Simulation summary

Ta<sub>2</sub>NbTiS<sub>8</sub> [#25]
functional: r2SCAN+D3(BJ)
density of electronic states g(E) within roughly 0.4 eV on either side of the Fermi level: 0.348 states/eV per atom
spin polarization near E<sub>F</sub>: -3.28 %
highest spin magnetic moment among all atomic sites: 0.546 Bohr magnetons

Ba<sub>2</sub>ZnCd<sub>3</sub>Al<sub>2</sub>Si<sub>2</sub> [#5]
functional: r²SCAN
density of electronic states g(E) within roughly 0.4 eV on either side of the Fermi level: 0.292 states/eV per atom
maximum zone-centre vibrational frequency of the computational cell: 339.0 cm^-1

Mg2YSi2 [P4/mmm]
functional: r2SCAN-L
density of electronic states g(E) within roughly 0.4 eV on either side of the Fermi level: 0.308 states/eV per atom

Hf<sub>5</sub>ScRu<sub>4</sub>Ga<sub>2</sub> [#139]
functional: r²SCAN
density of electronic states g(E) within roughly 0.4 eV on either side of the Fermi level: 0.467 states/eV per atom
maximum zone-centre vibrational frequency of the computational cell: 266.0 cm^-1
E<sub>mix</sub> (ref. Sc<sub>3</sub>Ru<sub>2</sub>Ga and Hf<sub>3</sub>Ru<sub>2</sub>Ga, both P4/mmm): -17.77 meV/atom

L12 VCo<sub>3</sub>
functional: optB86b-vdW
density of electronic states g(E) within roughly 0.4 eV on either side of the Fermi level: 0.995 states/eV per atom

LiMg3Sc4Pt4 [P-1]
functional: r²SCAN
density of electronic states g(E) within roughly 0.4 eV on either side of the Fermi level: 0.571 states/eV per atom
maximum zone-centre vibrational frequency of the computational cell: 472.4 cm^-1
E<sub>mix</sub> (ref. MgScPt and LiScPt, both Cmcm): 3.463 meV/atom

Fe<sub>2</sub>ZnGaAl<sub>2</sub> [#38]
functional: LDA
density of electronic states g(E) within roughly 0.4 eV on either side of the Fermi level: 0.763 states/eV per atom

Hf<sub>3</sub>TaAl<sub>2</sub> [#164]
functional: rev-vdW-DF2
density of electronic states g(E) within roughly 0.4 eV on either side of the Fermi level: 0.790 states/eV per atom

RuSn<sub>2</sub> [#140]
functional: HSE06
density of electronic states g(E) within roughly 0.4 eV on either side of the Fermi level: 0.439 states/eV per atom
maximum zone-centre vibrational frequency of the computational cell: 240.3 cm^-1

Sr<sub>4</sub>PtAu [#2]
functional: GAM
density of electronic states g(E) within roughly 0.4 eV on either side of the Fermi level: 0.728 states/eV per atom

ScZrIr2 [C2/m]
functional: r2SCAN+SOC
density of electronic states g(E) within roughly 0.4 eV on either side of the Fermi level: 0.544 states/eV per atom

Ir<sub>4</sub>Ni [#87]
functional: HSE06
density of electronic states g(E) within roughly 0.4 eV on either side of the Fermi level: 0.852 states/eV per atom